Compound & Symmetry & System & Method & Remark & Result \\
\hline
NaLaOSe & R3m & (11-20) facet, 8.0 Å slab & r²SCAN & doubtful: it includes the strain energy of another functional's geometry & surface energy γ 0.46 J/m2 \\
NaLiMgMn3O8 & R3m & - & GGA-PBE & - & density 3.829 g/cm3; average distance from each atom to its closest neighbor 1.937 Å; unit-cell edge length a 5.848 Å; lattice parameter c 15.24 Å; average distance from Li to its 3 nearest neighbors 1.899 Å; average distance from Na to its 3 nearest neighbors 2.121 Å \\
tetragonal bismuth oxychloride & - & 2D slab, 1 monolayer & PBE+D4 & - & ionization potential 7.42 eV \\
BiSbGa2Te6 & Pm & 2D slab, 1 monolayer & PBE+D3(BJ) & - & formation enthalpy -0.10 eV/atom \\